DFT results

## Ti3Cr3C2N4 in P3m1
LDA results
ΔHf: -1.11 eV per atom

## B3 AlP(110) surface, 9.7 Å film
RPBE+D3 results
calculated energy band gap: 1.05 eV
observed: bulk AlP (F-43m): band gap 2.5 eV (300 K)